Computed values

[PBEsol] KCuMnS₂ (I-4m2), (100) surface, 3.9 Å thick layer: electron affinity = 3.05 eV
[PET-OMat-S (machine-learned potential)] Ta₂NbN₃ (P-6), neutral niobium vacancy, 36-atom host supercell, chemical potentials taken from the elemental phases: formation energy = 2.90 eV
[r²SCAN+D3(BJ)] ZnHgSTe (P3m1), neutral tellurium vacancy, 36-atom supercell: computed widest gap near the Fermi level = 0.643 eV, computed gap between filled and empty levels = 0.643 eV
[rev-vdW-DF2] Fe₂PBr (P4mm): computed band gap = 0.00 eV